DFT results

Calculations on the etch step F2(g) → F (on a further Si and a further Si) + F (on a further Si), with the surface's Si-Si parted (the first reaction of F2 near the Si-Ge back bond of (*Ge)SiF3; once the site has reacted with 2 F2; Ge in place of two of the site's Si neighbours) on F-terminated Si(100)-(2×1), one F per dimer atom (surface area of 1.18 nm² per cell) with r2SCAN+rVV10 yield a ΔZPE_ads (before reaction) of 0.02 eV and a zero-point contribution to the reaction energy, referenced to the separated reactants and taken to the product of 0.06 eV.

With r2SCAN+rVV10, we obtain for the reaction O-AlMeCl* + NH3 → O-AlCl(NH2)* + CH4 (co-reactant's ligand exchange; following O-H* + AlMe2Cl → O-AlMeCl* + CH4; the grafted Al is bonded to one O and one OH of the surface) on α-cristobalite SiO2(101) with 4.9 single Si-OH groups per nm² (A = 1.63 nm² per surface cell) a zero-point vibrational energy (ZPVE) correction to the adsorption energy of the reactant before it reacts of 0.12 eV and a ZPE(separated products) − ZPE(separated reactants) of 0.01 eV.